DFT results

Sn2Si3C3 (Pm) | MS-B86bl | density of states within about 0.2 eV of the Fermi level 0.183 states/eV per atom
NbNiPt (C2/c), under biaxial strain of +4.5% in the (001) plane | DFT-HSE06 | density of states within about 0.2 eV of the Fermi level 0.527 states/eV per atom | energy relative to the unstrained cell 71.72 meV/atom | mean in-plane stress, positive in tension 16.10 GPa
CaRhGa (P4/nmm) | DFT-PBEsol | lowest optical phonon at the zone centre (negative if imaginary) 118.6 cm⁻¹
NiCuSb2 (P-3m1), under biaxial strain of -2% in the (11-20) plane | CHGNet 0.3.0 (machine-learned potential) (remark: without LO-TO splitting) | highest zone-center phonon frequency 176 cm-1
Cd2Sn2As2BiSb (C2), uniaxially strained by +2.4% along [100] | r²SCAN+SOC | volume 32.5 Å³/atom
TiCu2Ga (P4/mmm) | DFT-PBEsol | bulk modulus 141 GPa
Rb2LaYTe4 (P2/m) | r²SCAN+D3(BJ)-ATM | hole mass (harmonic mean over directions) 0.442 m_e
InGa3Sb2As2 (P3m1) | PET-OMat-S (machine-learned potential) | shear modulus (Hill average) 28.10 GPa | Young's modulus (Hill average) 70.46 GPa | elastic constant C11 87.47 GPa | elastic constant C12 34.26 GPa | elastic constant C13 19.95 GPa | elastic constant C33 106.3 GPa
HfZrCo2As2 (P-4m2), at the lattice parameters of HfZrIr2As2 | PET-OMat-S (machine-learned potential) | lowest optical phonon at the zone centre (negative if imaginary) 95.16 cm⁻¹
TiCrNiAl (F-43m), ε = +2.4% along [001], all other strain components zero | AM05+SOC | net magnetic moment 0.60 μB/atom
ScRh3B2 (P6/mmm), +4.5% shear, axes [0001] and [1-100] | DFT-r2SCAN | density of states within about 0.2 eV of the Fermi level 0.390 states/eV per atom | energy relative to the unstrained cell 8.944 meV/atom | shear stress 5.049 GPa
Si5GeSn4 (R3m), 1 GPa | DFT-PBEsol | volume 25.4 Å³/atom